CrGa (space group P213); DFT-HSE06 (remark: not the ground state; doubtful); density of states within about 0.2 eV of the Fermi level 0.544 states/eV per atom
lead strontium niobium oxide Pb₃SrNb₂O₉ (space group No. 164); DFT-HSE06; computed band gap 3.84 eV